According to r2SCAN+U shifted to the HSE06 gap, LuMn2O5 (Pbam) has a n(0) of 2.28, an ε_inf of 5.21, a refractive index at 589 nm of 2.38, a Δn (long-wavelength limit) of 0.176, a birefringence at 589 nm of 0.192 and an Abbe number of 17.